First-principles data

an isolated neutral B–Xe atom pair (lowest electronic state found, relative to the separate atoms) was studied in scalar-relativistic MP2 (remark: not checked against measurements), where its V(r = 2 Å) equals 1.732 eV, its V(r = 2.2 Å) equals 0.936 eV, its V(r = 2.4 Å) equals 0.506 eV, its V(r = 2.6 Å) equals 0.262 eV, its V(r = 2.8 Å) equals 0.120 eV and its V(r = 3 Å) equals 0.040 eV.
an isolated neutral Mn–As atom pair (lowest electronic state found, relative to the separate atoms) was studied in scalar-relativistic LDA (remark: not checked against measurements), where its V(r = 0.6 Å) equals 724.3 eV, its V(r = 0.7 Å) equals 434.6 eV, its V(r = 0.8 Å) equals 266.0 eV, its V(r = 0.9 Å) equals 162.7 eV, its V(r = 1 Å) equals 99.33 eV and its V(r = 1.1 Å) equals 60.96 eV.
Within scalar-relativistic PBE0, an isolated neutral Be–Mo atom pair (lowest electronic state found, relative to the separate atoms) (remark: not checked against measurements) is found to have a V(r = 0.8 Å) of 83.55 eV, a V(r = 0.9 Å) of 51.38 eV, a V(r = 1 Å) of 31.79 eV, a V(r = 1.1 Å) of 20.12 eV, a V(r = 1.2 Å) of 13.29 eV and a V(r = 1.3 Å) of 9.141 eV.
an isolated neutral Si–Sb atom pair (lowest electronic state found, relative to the separate atoms) was studied in scalar-relativistic ωB97M-V (remark: not checked against measurements), where its V(r = 2.2 Å) equals -2.585 eV.